| Formula | Space group | Method | Result |
|---|---|---|---|
| AgMgInTe₃ | Cm, monoclinic | r2SCAN | density ρ 5.128 g/cm³; average nearest-neighbor distance ⟨dNN⟩ 2.781 Å; cell parameter a 15.15 Å; length of lattice vector b 4.583 Å; c 6.492 Å; β (conventional cell) 115.2 ° |
| InAlTeO₂ | Cm, monoclinic | rVV10 | density ρ 5.137 g/cm³; average nearest-neighbor distance ⟨dNN⟩ 2.042 Å; cell parameter a 17.25 Å; length of lattice vector b 3.611 Å; c 6.734 Å; β (conventional cell) 111.7 ° |
| Hf3Ta3GeSi2 | P-62m | r2SCAN | density ρ 12.56 g/cm³; average nearest-neighbor distance ⟨dNN⟩ 2.687 Å; cell parameter a 7.037 Å; c 3.720 Å; average distance from the Ta site to its 12 nearest neighbors 2.940 Å |
| TaIr2 | P6422 | r2SCAN | density ρ 19.98 g/cm³; average nearest-neighbor distance ⟨dNN⟩ 2.680 Å; cell parameter a 4.868 Å; c 6.869 Å; average distance from the Ir site to its 10 nearest neighbors 2.762 Å |
| HfIrCuIn | F-43m | r2SCAN | density ρ 13.69 g/cm³; average nearest-neighbor distance ⟨dNN⟩ 2.786 Å; cell parameter a 6.435 Å; average distance from the Hf site to its 8 nearest neighbors 2.786 Å |
| Pb₃HgS₄ | P4/mmm, tetragonal | r2SCAN | density ρ 7.762 g/cm³; average nearest-neighbor distance ⟨dNN⟩ 2.812 Å; cell parameter a 4.183 Å; c 11.62 Å; average distance from the Hg site to its 6 nearest neighbors 2.882 Å |
| Fe₄PdAl₅ | P4/mmm, tetragonal | PBEsol | density ρ 6.442 g/cm³; average nearest-neighbor distance ⟨dNN⟩ 2.471 Å; cell parameter a 2.884 Å; c 14.40 Å; average distance from the Pd site to its 8 nearest neighbors 2.632 Å |
| RbKGeF₆ | P312, trigonal | PBEsol | density ρ 3.006 g/cm³; average nearest-neighbor distance ⟨dNN⟩ 2.021 Å; cell parameter a 6.110 Å; c 5.317 Å; average distance from the K site to its 6 nearest neighbors 2.583 Å |